Simulation summary

alpha-gallium nitride, interstitial hydrogen atom adjacent to an iron-on-gallium substitution, charge +1, C3v symmetry, atom: the defect's H, with 1 N and 1 Fe as neighbours; DFT-r2SCAN; bond angle N-H-Fe 180 degrees